Lu$_{2}$GeI$_{2}$ [R-3m, No. 166] by r2SCAN+rVV10 => EFG V$_{zz}$ (Lu) 1.33 ×10²¹ V/m², η of the EFG at Lu 0.00, magnitude of the Lu quadrupole coupling constant 112 MHz, max. NQR freq. (Lu) 24.1 MHz, EFG V$_{zz}$ (Ge) 0.183 ×10²¹ V/m², η of the EFG at Ge 0.00